Simulation summary

compound	space group	system	functional	remark	result
Ca5AuSi2	Fmmm	-	r²SCAN	doubtful: the average over energy may be far from the value at the Fermi level itself, and can even change the other way	DOS within ~0.4 eV of E<sub>F</sub> 0.537 states/eV per atom
Hf<sub>2</sub>Zr<sub>3</sub>MoN<sub>6</sub>	#157	neutral hafnium vacancy (VHf), supercell size: 36 atoms	HSE	-	DOS within ~0.4 eV of E<sub>F</sub> 0.285 states/eV per atom
La<sub>2</sub>Au<sub>3</sub>Al<sub>4</sub>Ge	#21	gallium substituting for aluminum (GaAl) (site 3 of 3), site fraction 1/12	HISS	-	DOS within ~0.4 eV of E<sub>F</sub> 0.298 states/eV per atom
Sc<sub>3</sub>As<sub>2</sub>Se	#12	germanium substituting for arsenic (GeAs), site fraction 1/10	GGA-PBEsol	-	DOS within ~0.4 eV of E<sub>F</sub> 0.280 states/eV per atom
TiNbCAs	#186	neutral niobium vacancy (VNb), supercell size: 32 atoms	GGA-PBEsol	-	DOS within ~0.4 eV of E<sub>F</sub> 0.430 states/eV per atom
ZrCuAl	P-6m2	(11-20) surface, 4.2 Å film	HSE	-	DOS within ~0.4 eV of E<sub>F</sub> 0.781 states/eV per atom
C15 NbCr<sub>2</sub>	#227	tin substituting for niobium (SnNb), site fraction 1/8	r²SCAN	-	DOS within ~0.4 eV of E<sub>F</sub> 0.859 states/eV per atom
hexagonal TaSi<sub>2</sub>	-	lanthanum substituting for tantalum (LaTa), site fraction 1/18	HSE	-	DOS within ~0.4 eV of E<sub>F</sub> 0.240 states/eV per atom
Ta<sub>2</sub>W<sub>3</sub>S<sub>8</sub>Se<sub>2</sub>	#1	-	HISS	doubtful: the average over energy may be far from the value at the Fermi level itself, and can even change the other way	DOS within ~0.4 eV of E<sub>F</sub> 0.156 states/eV per atom
HfZr2TiN2	Amm2	O substituting for N (next to 2 Hf, 2 Ti and 2 Zr), 1 in 8	MS1	-	DOS within ~0.4 eV of E<sub>F</sub> 0.486 states/eV per atom
Co<sub>5</sub>PdNi<sub>6</sub>	#65	-	HSE	-	DOS within ~0.4 eV of E<sub>F</sub> 0.299 states/eV per atom; spin polarization near E<sub>F</sub> -34.23 %; maximum site-projected spin moment 2.232 μ_B
LaNiGe	P63/mmc	-	r²SCAN	-	DOS within ~0.4 eV of E<sub>F</sub> 0.871 states/eV per atom
Mn3Co	P63/mmc	Fe substituting for Mn, 1 in 18	r²SCAN	-	DOS within ~0.4 eV of E<sub>F</sub> 1.039 states/eV per atom
V2Pt9Au	P4/mmm	neutral Au-on-V antisite, 24-atom cell	r²SCAN	doubtful	DOS within ~0.4 eV of E<sub>F</sub> 0.919 states/eV per atom; spin polarization near E<sub>F</sub> 6.72 %; total spin moment m<sub>s</sub> of the cell 1.011 μ_B; maximum site-projected spin moment 1.349 μ_B
Pt<sub>4</sub>PdS<sub>8</sub>	#166	neutral sulfur vacancy (VS) (3-fold site), supercell size: 26 atoms	GGA-PBEsol	-	DOS within ~0.4 eV of E<sub>F</sub> 0.345 states/eV per atom
W3ReSe7Te	Pm	-	DFT-LDA	-	DOS within ~0.4 eV of E<sub>F</sub> 0.225 states/eV per atom
Mg<sub>10</sub>LaPd<sub>2</sub>	#69	barium substituting for lanthanum (BaLa), site fraction 1/4	BEEF-vdW	-	DOS within ~0.4 eV of E<sub>F</sub> 0.527 states/eV per atom
Ti<sub>2</sub>Ta<sub>2</sub>CoRu<sub>3</sub>Al<sub>8</sub>	#42	-	GGA-PBEsol	-	DOS within ~0.4 eV of E<sub>F</sub> 0.658 states/eV per atom; mixing energy relative to TiTaCo<sub>2</sub>Al<sub>4</sub> and TiTaRu<sub>2</sub>Al<sub>4</sub> in the P4mm structure 8.663 meV atom⁻¹
Au<sub>4</sub>Ag	#139	neutral native silver interstitial (Ag<sub>i</sub>), supercell size: 25 atoms	OFR2	-	DOS within ~0.4 eV of E<sub>F</sub> 0.261 states/eV per atom
Zr<sub>4</sub>RuN<sub>2</sub>	#63	scandium substituting for zirconium (ScZr) (next to 2 N and 2 Ru), site fraction 1/16	r2SCAN+SOC	-	DOS within ~0.4 eV of E<sub>F</sub> 0.454 states/eV per atom
MoRh<sub>2</sub>	#63	-	HSE	-	DOS within ~0.4 eV of E<sub>F</sub> 0.568 states/eV per atom
InSe	#59	cadmium substituting for indium (CdIn) (6-fold site), site fraction 1/12	r2SCAN+rVV10	-	DOS within ~0.4 eV of E<sub>F</sub> 0.120 states/eV per atom
L12 NbRu<sub>3</sub>	-	-	GAM	-	DOS within ~0.4 eV of E<sub>F</sub> 1.198 states/eV per atom
Ca8Sb5Te	I-4	neutral Sb vacancy (site 2 of 2), 28-atom cell	HSE	doubtful: the average over energy may be far from the value at the Fermi level itself, and can even change the other way	DOS within ~0.4 eV of E<sub>F</sub> 0.102 states/eV per atom
TaSn<sub>2</sub>Pt<sub>2</sub>Se<sub>10</sub>	#164	-	r2SCAN+D3(BJ)-ATM	-	DOS within ~0.4 eV of E<sub>F</sub> 0.193 states/eV per atom
Mg<sub>3</sub>Zr<sub>2</sub>Ga<sub>3</sub>	#47	neutral magnesium vacancy (VMg) (site 2 of 3), supercell size: 32 atoms	v2-sregTM	-	DOS within ~0.4 eV of E<sub>F</sub> 0.373 states/eV per atom
VW<sub>7</sub>	#123	neutral tungsten vacancy (Vac<sub>W</sub>) (site 2 of 4), supercell size: 32 atoms	optB88-vdW	-	DOS within ~0.4 eV of E<sub>F</sub> 0.520 states/eV per atom
Hf<sub>5</sub>TiC<sub>6</sub>	#123	neutral hafnium vacancy (VHf) (site 3 of 3), supercell size: 48 atoms	r2SCAN+rVV10	-	DOS within ~0.4 eV of E<sub>F</sub> 0.190 states/eV per atom
Ni3TeO6-type Mn<sub>2</sub>FeWO<sub>6</sub>	-	-	r²SCAN	doubtful: the run may have ended in a false, metastable or unconverged electronic or spin state	DOS within ~0.4 eV of E<sub>F</sub> 0.322 states/eV per atom; spin polarization near E<sub>F</sub> -98.52 %
Ba<sub>2</sub>CoZnN	#123	magnesium substituting for zinc (MgZn), site fraction 1/6	HSE	-	DOS within ~0.4 eV of E<sub>F</sub> 0.498 states/eV per atom
Ge<sub>3</sub>Sb<sub>2</sub>SeTe<sub>5</sub>	#8	neutral antisite germanium on the tellurium sublattice (GeTe) (site 1 of 5), supercell size: 33 atoms	DFT-LDA	-	DOS within ~0.4 eV of E<sub>F</sub> 0.347 states/eV per atom
SrMgPd<sub>5</sub>P<sub>2</sub>	#123	-	GGA-PBEsol	-	DOS within ~0.4 eV of E<sub>F</sub> 0.341 states/eV per atom